Simulation summary

- CdNaO2Rb(001) surface (space group C2/c, no. 15), t_film = 7.2 Å: HSE12s electron affinity 1.8 eV